{"compound": "Ag4TeSe2", "space_group": "C2/m", "method": "r²SCAN", "bulk modulus B_0 [GPa]": 38}
{"compound": "BiSeCl", "space_group": "Pnma", "method": "HSE06, with r2SCAN's spin-orbit correction", "calculated absorber energy bandgap (E_g) in the photodiode [eV]": 1.89}